Q: What does r2SCAN+D3(BJ) give for Nb<sub>4</sub>RhTi<sub>4</sub>(100) surface [I4/mmm, no. 139] (slab thickness = 9.6 Å)?
A: The E<sub>surf</sub> is 2.52 J/m^2.

Task: estimate the r2SCAN result for SbZn<sub>2</sub>Zr(100) surface [I-4m2, no. 119] (slab thickness = 4.0 Å).
Answer: E<sub>surf</sub> 1.15 J/m^2

Q: What does r2SCAN+SOC give for a neutral Bi vacancy in MgAu2Bi [P4/mmm] (32-atom cell, from the pure elements) (remark: doubtful: it includes the strain energy of another functional's geometry)?
A: The formation energy is 0.02 eV.

Task: estimate the r2SCAN result for La<sub>3</sub>O<sub>8</sub> [P-31m, no. 162].
Answer: average volume per atom 17.2 Å³/atom

Task: estimate the LDA result for a rhodium dopant on an aluminum site (Rh<sub>Al</sub>) in Al<sub>2</sub>CTa<sub>3</sub> [P4<sub>1</sub>32, no. 213] (on 1 of 8 sublattice sites) (remark: doubtful: it includes the strain energy of another functional's geometry).
Answer: ΔE<sub>sub</sub> -1.05 eV

Task: estimate the HSE12s result for AlMgY(10-10) surface [P-62m, no. 189] (slab thickness = 12.6 Å).
Answer: calculated E<sub>gap</sub> 0.00 eV

Task: estimate the PET-MAD-S 1.6 (machine-learned potential) result for ordered Al<sub>0.25</sub>In<sub>0.75</sub>S [Pm, no. 6] (remark: doubtful: it relaxed to a cell whose proportions differ from the given one's by over 8%).
Answer: B<sub>0</sub> 23 GPa

Task: estimate the PET-MAD-S 1.6 (machine-learned potential) result for K4NaAt5 [R-3m].
Answer: lowest Γ-point phonon frequency excluding acoustic modes (imaginary reported as negative) 19.02 cm^-1

Q: What does HSE06 give for a neutral yttrium antisite on the cobalt site (Y<sub>Co</sub>) in Co<sub>4</sub>Ni<sub>8</sub>Y [C2/m, no. 12] (26-atom supercell)?
A: The density of states N(E) averaged over approximately E<sub>F</sub> ± 0.4 eV is 0.257 states/eV per atom, the electron spin polarization in an energy window around E<sub>F</sub> is -8.50 %, the M<sub>tot</sub> per cell is 24.03 μB and the maximum atom-resolved spin moment is 2.154 μB.

Q: What does PBEsol give for a thin film exposing the (100) face of BaCaZn (around 14 Å in thickness, indices relative to the ordered structure's axes)?
A: The calculated E<sub>gap</sub> is 0.00 eV.

Q: What does r2SCAN give for Ba<sub>4</sub>F<sub>10</sub>Sn(100) surface [I4/m, no. 87] (slab thickness = 9.6 Å)?
A: The electron affinity (EA) is 0.66 eV.

Task: estimate the HSE06 result for GaSi<sub>2</sub>Y<sub>2</sub>(100) surface [Immm, no. 71] (slab thickness = 4.0 Å).
Answer: E<sub>vac</sub> − E<sub>F</sub> 3.34 eV

Q: What does HSE06 give for the (10-10) surface of Ti3Ir2Ge3 [P-62m] (18.3 Å film)?
A: The E<sub>vac</sub> − E<sub>F</sub> is 4.69 eV.

Task: estimate the r2SCAN+SOC result for a neutral iridium antisite on the rhodium site (Ir<sub>Rh</sub>) in Ir<sub>3</sub>Rh [C2/m, no. 12] (32-atom supercell).
Answer: density of states N(E) averaged over approximately E<sub>F</sub> ± 0.4 eV 0.972 states/eV per atom

Q: What does r2SCAN+rVV10 give for a selenium dopant on a nitrogen site (Se<sub>N</sub>) (site 3 of 5) in C<sub>2</sub>Hf<sub>3</sub>N<sub>5</sub>Nb<sub>4</sub> [P1, no. 1] (on 1 of 10 sublattice sites)?
A: The ΔE<sub>sub</sub> is 4.51 eV.

Q: What does PET-OMat-S (machine-learned potential) give for FeIr<sub>2</sub>Rh(100) surface [I-4m2, no. 119] (slab thickness = 3.8 Å)?
A: The E<sub>surf</sub> is 2.55 J/m^2.

Q: What does PBEsol give for CuGaSn(10-11) surface [R-3m, no. 166] (slab thickness = 11.0 Å)?
A: The E<sub>surf</sub> is 0.91 J/m^2.

Task: estimate the HSE06 result for C<sub>3</sub>Nb<sub>2</sub>Y<sub>2</sub> [C2/m, no. 12].
Answer: calculated E<sub>gap</sub> 0.00 eV

Q: What does PBEsol give for KO<sub>2</sub>RbSSn<sub>2</sub> [C2/m, no. 12]?
A: The calculated E<sub>gap</sub> is 0.45 eV.

Q: What does PET-OMat-S (machine-learned potential) give for ordered CdSn<sub>0.5</sub>Si<sub>0.5</sub>As<sub>2</sub>(100) surface [I-4, no. 82] (slab thickness = 6.0 Å)?
A: The E<sub>surf</sub> is 0.46 J/m^2.

Q: What does r2SCAN give for ordered Cd<sub>0.5</sub>Zn<sub>0.5</sub>Se [Pmn2<sub>1</sub>, no. 31]?
A: The G<sub>H</sub> is 21.57 GPa, the E<sub>Hill</sub> is 57.57 GPa, the Poisson's ratio ν<sub>H</sub> in the Hill approximation is 0.334, the longitudinal wave velocity of the polycrystalline aggregate is 3.979 km s⁻¹, the aggregate shear-wave velocity V<sub>S</sub> is 1.986 km s⁻¹ and the elastic Debye temperature θ<sub>D</sub> is 225.4 K.

Task: estimate the r2SCAN result for a silicon dopant on a carbon site (Si<sub>C</sub>) in Br<sub>2</sub>CY<sub>2</sub> [R-3m, no. 166] (on 1 of 7 sublattice sites) (remark: doubtful: it includes the strain energy of another functional's geometry).
Answer: ΔE<sub>sub</sub> 0.59 eV

Task: estimate the PET-MAD-S 1.6 (machine-learned potential) result for a neutral vacant selenium site (Va<sub>Se</sub>) (site 2 of 3) in Pb<sub>7</sub>S<sub>4</sub>Se<sub>3</sub> [Cm, no. 8] (supercell size: 42 atoms, reference: pure elements).
Answer: formation energy 2.71 eV

Q: What does r2SCAN give for a neutral In interstitial in In2Sb2SeTe5 [Cm] (30-atom cell, from the pure elements) (remark: doubtful: it includes the strain energy of another functional's geometry)?
A: The formation energy is 0.80 eV.